Computed values

- 4H-SiC, chlorine dopant on a carbon site paired with a vanadium dopant on a silicon site, on the quasi-cubic site of C and the quasi-cubic site of Si, net spin 3 μB at charge +1 and 2 μB at charge 0: HSE06 + one-dimensional multiphonon theory (remark: the spin is unsure; depends on the cell's size; near or past the s-wave limit, so it only shows fast capture; such values missed their lab check badly, and real capture can be far faster) electron capture cross-section σ<sub>n</sub> at 300 K via direct multiphonon emission, defect charge q = +1 before capture 1.8e-13 cm², electron capture cross-section σ<sub>n</sub> at 150 K via direct multiphonon emission, defect charge q = +1 before capture 3.3e-13 cm², electron capture cross-section σ<sub>n</sub> at 450 K via direct multiphonon emission, defect charge q = +1 before capture 1.3e-13 cm², electron trapping coefficient at 300 K via direct multiphonon emission, trap charge state +1 prior to capture 3.5e-06 cm³/s, activation energy of the electron capture cross-section near 300 K, charge state +1 -0.02 eV
- amorphous Ga-Zn oxide (Ga:Zn = 1:2), Zn atom (bonded to 4 O; 3.96 Å from the defect) at interstitial H (charge -1; as a hydroxyl; nearest metals Ga at 2.5 Å, Zn at 2.6 Å, Zn at 2.7 Å, Zn at 2.8 Å and Ga at 2.8 Å): DFT-r2SCAN (remark: such values missed their lab check; a learned potential made the glass; metals trap two of the electrons, and in HSE06 such forms are almost never as stable as charge +1) C_Q(⁶⁷Zn) 11.8 MHz, quadrupolar asymmetry parameter η<sub>Q</sub> 0.44
- amorphous In-Zn oxide (In:Zn = 1:3), O atom (bonded to 2 In and 2 Zn; 3.39 Å from the defect) at an O vacancy with one H 3.5 Å away (charge -1; as H on metal; the missing O was bonded to 1 In and 3 Zn; the metals nearest to the vacant site are Zn at 1.5 Å, Zn at 2.0 Å, Zn at 2.1 Å, In at 2.1 Å and In at 3.5 Å): DFT-r2SCAN (remark: such values missed their lab check; a learned potential made the glass; it may ionize in a larger cell; metals trap two of the electrons, and in HSE06 such forms are almost never as stable as charge +1) ¹⁷O quadrupole coupling constant (C_Q) -2.22 MHz, quadrupolar asymmetry parameter η<sub>Q</sub> 0.82
- gallium arsenide GaAs, carbon dopant on an arsenic site paired with a gallium-on-arsenic antisite defect, charge 0, spin 1/2, about Cs symmetry, nucleus: As with 4 Ga at 2.46 to 2.48 Å, 3.79 Å from the atom with the most spin, mean of 2 alike: DFT-HSE06 (remark: probably depends on the cell's size; the isotropic part lacks core polarization; in a test radical the isotropic part was over 25% off the all-electron value) ⁷⁵As isotropic hfcc 20.8 MHz, ⁷⁵As anisotropic HFCC (A∥ − A<sub>iso</sub>)/2 11.0 MHz